First-principles data

Task: estimate the DFT-r2SCAN result for a (010) thin film of SrAu2AgGe (~9 Å thick ({100} of the parent tetragonal lattice)).
Answer: work function φ 3.59 eV

Q: What does DFT-PBEsol give for Cs4Mg2SnSi (Amm2, orthorhombic)?
A: The volume is 42.9 Å^3/atom.

Task: estimate the r2SCAN+D4+SOC result for a substitutional gold impurity at the copper site (Au_{Cu}) (site 2 of 2) in Cu3In (I4/mmm, tetragonal) (sublattice concentration 1/24).
Answer: electronic density of states near the Fermi level (within about 0.4 eV) 0.268 states/eV per atom

Task: estimate the r2SCAN+rVV10+SOC result for the (11-20) surface of Hf2PbC (P63/mmc) (8.3 Å film).
Answer: work function φ 3.81 eV

Q: What does DFT-r2SCAN give for Ta7Cr6 (10-11) (R-3m, rhombohedral) (film 4.2 angstroms in thickness)?
A: The mean nearest-neighbor separation is 2.385 Å, the height difference between the highest and lowest nuclei in the film is 3.252 Å and the min. internuclear distance is 2.130 Å.

Task: estimate the DFT-PBEsol result for neutral interstitial carbon (C_{i}) in Ti2ZnAl (P4/mmm, tetragonal) (32-atom cell, chemical potentials of the pure elements).
Answer: formation enthalpy -0.66 eV

Task: estimate the DFT-PBEsol result for IrPt2AgO6 (R3).
Answer: B_0 170 GPa

Task: estimate the DFT-r2SCAN result for Pt substituting for Li in RbLiCrO4 (P63) (1 in 6).
Answer: total magnetic moment per cell 1 Bohr magnetons and highest spin moment of any atom 0.815 Bohr magnetons